crystal; symmetry; system; functional; remark; result
ordered In0.25Ga0.75Se0.75S0.25; No. 160; neutral Ga vacancy (V_Ga) (next to 1 Ga and 3 Se), 32-atom cell, from the pure elements; PET-OMat-S+D3(BJ) (machine-learned potential); -; formation energy 2.67 eV
VInCGe; No. 160; ultrathin sheet, 3 layers; DFT (LDA); -; electronic density of states near the Fermi level (within about 0.2 eV) 0.374 states/eV per atom
LiMnO2; Fddd; -; r2SCAN+rVV10; -; "theoretical widest band gap in the vicinity of the Fermi level 1.564 eV; theoretical highest occupied to lowest unoccupied eigenvalue gap 1.564 eV"
Ga4NiCo2Ir (10-10) surface; No. 166; 5.9 Å film; DFT-PBEsol; -; net spin moment 0.01 Bohr magnetons per atom
Pt6FeV2 (10-10) surface; No. 189; 6.4 Å film; r2SCAN+rVV10; not the ground state; net spin moment 0.82 Bohr magnetons per atom
tetragonal CdAg2I4 (101) surface; No. 121; 11.3 Å film; DFT-r2SCAN; -; ionization potential 6.32 eV
MoGaO3; C2/c; (110) surface, 13.4 Å film; DFT-r2SCAN; not the ground state; largest single-site spin moment (m_max) 1.952 μ_B
NiPt2Cs2Se4 (110) surface; No. 69; 11.3 Å film; r2SCAN+rVV10; -; γ_surf 0.96 J/m²
Al4AgAu3La2; No. 115; neutral Au-on-Al antisite (Au_Al) (site 2 of 3), 30-atom cell; DFT-PBEsol; -; electronic density of states near the Fermi level (within about 0.4 eV) 0.585 states/eV per atom
In3Pd2Ca3Ge (10-10) surface; No. 189; 13.1 Å film; DFT-r2SCAN; -; γ_surf 0.88 J/m²
AlCu2Ni; No. 119; -; EAM (force field); -; "Hill shear modulus 21.94 GPa; VRH Young's modulus 60.02 GPa; c11 90.29 GPa; c12 56.79 GPa; c13 78.42 GPa; c33 100.9 GPa"
RuK2F2Cl4; No. 12; -; PBEsol+DMFT; -; "largest persistent d-electron local moment in the paramagnet 1.803 μ_B; largest instantaneous d-electron local moment 2.131 μ_B"